First-principles data

1. Ca2Ni3PtAs4 [P-4m2]: r2SCAN meta-GGA unscreened plasma energy of free electrons 3.81 eV, least unscreened plasma energy over polarisations 3.46 eV, lowest plasmon 17.24 eV, plasmonic quality −ε1/ε2 at 633 nm 0.61, sunlight absorbed by an opaque piece 41 %, daylight through a 10 nm film 45 %
2. Ce3RuSn6 [Cmcm], 99Ru Mössbauer spectrum: r2SCAN meta-GGA isomer shift against Ru metal (Ru) -0.50 mm/s, quadrupole coupling (Ru) 0.37 mm/s, field gradient Vzz (Ru) 4.73 ×10²¹ V/m², field gradient's asymmetry (Ru) 0.23
3. tetragonal Sc<sub>5</sub>Mg<sub>2</sub>Hf [I4/mmm, tetragonal]: r2SCAN meta-GGA nearest neighbours (Sc–Hf) 3.17 Å, nearest neighbours (Sc–Sc) 3.17 Å, nearest neighbours (Sc–Mg) 3.23 Å
4. rhombohedral CaSeF<sub>6</sub> [R-3, rhombohedral]: r2SCAN meta-GGA mean Bader basin volume (Ca) 12.1 Å³, mean Bader basin volume (Se) 9.4 Å³, mean Bader basin volume (F) 16.7 Å³
5. orthorhombic Mg<sub>2</sub>PdIn<sub>5</sub> [Cmcm, orthorhombic]: r2SCAN meta-GGA absorption of a small sphere in water (400 to 700 nm) 6.8 μm²/μm³, absorption of a small sphere in water (700 to 1350 nm) 1.6 μm²/μm³
6. orthorhombic Ti<sub>2</sub>RhIr [Cmmm, orthorhombic]: r2SCAN meta-GGA (remark: metallic, and in good metals electrons carry most of the heat) bulk over shear modulus 3.05, longitudinal sound speed 5.44 km/s, transverse sound speed 2.60 km/s, mean sound speed 2.92 km/s, Debye temperature 354 K, minimum lattice thermal conductivity 0.98 W/(m K)
7. CaCu4S3 [Cmcm]: r2SCAN meta-GGA energy above hull 82 meV/atom, cohesive energy 4.02 eV/atom, density 4.96 g/cm³
8. orthorhombic YScAg<sub>4</sub> [Cmmm, orthorhombic]: r2SCAN meta-GGA wavelength (dip in reflectance) 400 nm, reflectance (dip in reflectance) 37 %
9. L21 Pd<sub>2</sub>HfSn: r2SCAN meta-GGA (remark: elastically unstable) density 12 g/cm³
10. K3Pr(PO4)2 [P21/m]: r2SCAN meta-GGA distance to the next valence band 0.00 eV
11. monoclinic TlGa<sub>2</sub>Cl<sub>8</sub> [C2/m, monoclinic]: r2SCAN+rVV10 hole mass (at 18° from a) 4.7 m_e, hole mass (along b) 7.3 m_e, hole mass (at 18° from the normal to the ab plane) 22 m_e
12. trigonal Ba<sub>3</sub>CeRe<sub>2</sub>N<sub>8</sub> [P-3m1, trigonal]: r2SCAN shifted to the HSE06 gap refractive index at 589 nm (across c) 2.98, refractive index at 589 nm (along c) 2.97
13. orthorhombic BaAu<sub>2</sub>Zn<sub>5</sub> [Immm, orthorhombic]: r2SCAN meta-GGA interband ε2 (3 eV) 6.2, interband ε2 (5 eV) 5.2
14. tetragonal ScRhGa<sub>5</sub> [P4/mmm, tetragonal]: r2SCAN meta-GGA interband ε2 (3 eV) 18, interband ε2 (5 eV) 9.4
15. tetragonal Hf<sub>2</sub>Pd<sub>3</sub>Au [P4mm, tetragonal]: r2SCAN meta-GGA states at Fermi level with spin-orbit coupling 0.29 per eV per atom
16. monoclinic Ca<sub>4</sub>PNBr<sub>2</sub> [P2/m, monoclinic]: HSE06 hybrid DFT calculated least direct gap 2.16 eV, calculated band gap with spin-orbit coupling 2.16 eV